First-principles data

According to HSE06, the (100) surface of V8Mo (space group I4/mmm) (17.9 Å film) (remark: doubtful: it includes the strain energy of another functional's geometry) has a γ$_{surf}$ of 2.6 J/m². According to r²SCAN, orthorhombic GaCsP (space group Immm, No. 71) has a density of states N(E) averaged over approximately E$_F$ ± 0.4 eV of 0.198 states/eV per atom. At the rev-vdW-DF2 level, trigonal Zn$_2$CdSe$_2$Te (space group P3m1, No. 156) shows an electron effective mass of 0.06 m_0. According to r²SCAN, a neutral Ga-on-B antisite (GaB) (site 1 of 2) in orthorhombic GaBAs$_2$ (space group Fmm2, No. 42) (32-atom cell) has a mean outward relaxation of the nearest neighbours around the defect of 0.240 Å and a largest displacement magnitude among host-lattice atoms of 0.279 Å. According to r²SCAN, the (11-20) surface of ScCu4P2 (space group R-3m) (7.8 Å film) has a workfunction of 4.2 eV. According to HSE06, NaZnCdInS4 (space group Cm) (remark: doubtful: it includes the strain energy of another functional's geometry) has an excess enthalpy over a mechanical mixture of Cm NaCd$_2$InS$_4$ and Cm NaZn$_2$InS$_4$ of 2.014 meV/atom. According to rev-vdW-DF2, a neutral Si monovacancy (VSi) (site 2 of 2) in triclinic Sn$_3$Ge$_9$Si$_2$ (space group P1, No. 1) (28-atom cell, from the pure elements) (remark: doubtful: it includes the strain energy of another functional's geometry) has an E$_{form}$ of 0.9 eV. At the SCAN+rVV10 level, a neutral Zn monovacancy (v$_{Zn}$) in monoclinic ZnPVO$_5$ (space group C2/c, No. 15) (32-atom cell, from the pure elements) (remark: doubtful: it includes the strain energy of another functional's geometry) shows an E$_{form}$ of 1.3 eV.